Simulation summary

MACE-MPA-0 (machine-learned potential) gives ScGa<sub>2</sub>AlO<sub>6</sub> in P-6m2 an elastic stiffness coefficient c<sub>44</sub> of 78.68 GPa, a ν<sub>VRH</sub> of 0.350, an isotropic aggregate V<sub>P</sub> of 7.253 km s⁻¹, an isotropic aggregate V<sub>S</sub> of 3.482 km s⁻¹ and a θ<sub>D</sub> from elastic constants of 525.5 K.

LDA predicts that Al<sub>2</sub>NP in R3m has an elastic stiffness coefficient c<sub>44</sub> of 53.88 GPa.